Computed values

- ScPuBr5 [P21/m]: r²SCAN+rVV10 net magnetization 0.86 μ_B/atom
- Zn2(TeO3)Br2 [Pccn]: HSE06 computed min. direct gap 4.58 eV, computed Eg (with SOC) 4.43 eV, computed direct gap Eg,dir with spin-orbit coupling included 4.46 eV
- triclinic C₁₂H₁₂ClCuN₅O₆ [P1̄]: r²SCAN+rVV10 formation energy from the elements -0.18 eV per atom
- Cs2Cu2NbTe4 [C222]: HSE06 computed min. direct gap 0.58 eV
- orthorhombic ordered Hf₀.₂₅Zr₀.₇₅ [Pmm2]: r²SCAN ⟨q_Bader⟩(Hf) -0.50 e, ⟨q_Bader⟩(Zr) 0.17 e
- tetragonal YLiAsH [P4/nmm]: HSE06 computed min. direct gap 1.22 eV, computed Eg (with SOC) 1.11 eV
- Sc2Ti2SbAs [I4mm]: r²SCAN resistivity × MFP, worst axis 44.9 ×10⁻¹⁶ Ω m²
- monoclinic Re₂KCs₃O₈ [C2/m]: r²SCAN n-type DOS effective mass 11 mₑ, effective conduction band density of states (300 K) 9.5e+20 per cm³, splitting between the lowest CB and the next like-spin CB 0.11 eV, hole effective mass mh* 16 mₑ, m*_DOS,h 16 mₑ, NV (300 K) 1.7e+21 per cm³
- Sc2CuAl8 [P4/mmm]: r²SCAN interband ε2 at 3 eV 22, interband ε2 at 5 eV 8.8
- orthorhombic InIr₅Mg₆ [Cmmm]: r²SCAN Ir 5d PDOS at EF (states/eV/Ir atom) 0.38, In 5s PDOS at EF (states/eV/In atom) 0.066, In 5p PDOS at EF (states/eV/In atom) 0.30
- hexagonal IrSc₆Te₂ [P6̄2m]: r²SCAN fractional change in magnetic moment per fractional change in volume 3.17, bulk modulus under hydrostatic loading 78.4 GPa
- KVTeO5 [P21/c]: r²SCAN K0 34 GPa
- monoclinic BiSmNa₂Se₄ [P2/m]: HSE06 (remark: 4f levels left out) computed energy gap 2.23 eV
- monoclinic Ag₂Y₂TeSe₃ [Cm]: HSE06 computed energy gap 1.51 eV
- La12Ni6Ga [Im-3]: r²SCAN ε1 at 633 nm -7.0, dielectric loss factor ε″ at 633 nm wavelength 17
- monoclinic SnPd₂Ti₂Ge [Pm]: r²SCAN mean Bader basin volume V_Bader of Ti 11.2 Å3, mean Bader basin volume V_Bader of Pd 22.1 Å3, mean Bader basin volume V_Bader of Sn 23.4 Å3, mean Bader basin volume V_Bader of Ge 20.4 Å3